DFT results

At the r²SCAN+rVV10 with HSE06 band edges level, the orthorhombic ZrGeTe4(010)/cubic CeO2(110) interface shows a valence-band offset (ZrGeTe4 minus CeO2) of 1.76 eV and a conduction-band offset (ZrGeTe4 minus CeO2) of -1.08 eV.